Formula & Space group & System & Theory & Remark & Result \\
\hline
NiB4 & R-3m & (11-20) surface, 7.2 Å film & HSE12s & - & E_vac − EF 5.2 eV \\
Bi2Sb2SeTe5 & C2/m & neutral antimony-site vacancy, 40 atoms per supercell & r2SCAN0 & - & calculated width of the largest electronic gap close to EF 0.546 eV; calculated HOMO-LUMO energy gap ΔEHL 0.000 eV \\
HgZn3S3Te & R3m & neutral Zn vacancy (site 2 of 3), 32-atom cell & r²SCAN & doubtful & net spin magnetisation per cell 0.223 μ_B; max. atomic spin moment ms 0.032 μ_B \\
Cs2As3 & Fmmm & substitutional lead impurity at the arsenic site (site 2 of 2), sublattice concentration 1/18 & HSE & - & substitution energy E_sub 0.8 eV \\
Ni3CuAl2 & Cmmm & neutral nickel-site vacancy (next to 4 Al, 4 Cu and 4 Ni), 36-site supercell, all Δμ = 0 relative to the elemental phases & GGA-PBEsol & - & ΔEf 1.5 eV \\
W2Mo3AlN6 & P3m1 & neutral Mo vacancy (site 3 of 3), 48-atom cell, from the pure elements & HSE & doubtful: it includes the strain energy of another functional's geometry & ΔEf 1.9 eV \\
InAlAsSb & Pmn21 & (100) surface, 15.1 Å film & GGA-PBEsol & - & VBM depth below vacuum 4.9 eV \\
Ru5Al6 & C2/m & substitutional nickel impurity at the aluminum site (13-fold site), sublattice concentration 1/18 & GGA-PBEsol & - & substitution energy E_sub 1.8 eV \\
Sc4Y4As4BiSb3 & R3m & - & r2SCAN+SOC & doubtful: it includes the strain energy of another functional's geometry & formation energy per atom -1.4 eV/atom \\
Rh2AuIn & P4/mmm & substitutional gallium impurity at the gold site, 12.5% Ga-doped & GGA-PBEsol & - & density of electronic states g(E) within roughly 0.4 eV on either side of the Fermi level 0.793 states/eV per atom \\
Ca4IrZn & C2/c & - & MACE-MPA-0 (machine-learned potential) & - & atomic volume 29 Å³/atom \\
ZnMoN2 & P63/mmc & (11-20) surface, 7.2 Å film & r²SCAN & - & E_vac − E_CBM 3.9 eV \\